First-principles data

Hf(OMe)4 adsorbed on amorphous SiO2 with 4.1 OH per nm², coverage 0.69 per nm², intact; r2SCAN+rVV10 (remark: this method missed its lab check; one small patch, and a learned potential made the glass; counts from the monomer, though the vapour can be largely dimers; the surface is metastable, as it has a lower form); energy of adsorption, negative when adsorption is favorable: -1.39 eV